Simulation summary

In4AlPSb4 (Imm2)
functional: DFT-PBEsol
K<sub>0</sub>: 48 GPa

ScTi<sub>3</sub> (Cmcm)
functional: MACE-MPA-0 (machine-learned potential)
K<sub>0</sub>: 103 GPa